DFT results

| Formula | Symmetry | Method | Density of states at the Fermi level [per eV per atom] |
|---|---|---|---|
| AsHf$_{4}$InN$_{2}$ | P-6m2, no. 187 | r2SCAN meta-GGA | 0.32 |
| Ag$_{4}$Al$_{2}$Sr$_{3}$ | C2/m, no. 12 | r2SCAN meta-GGA | 0.54 |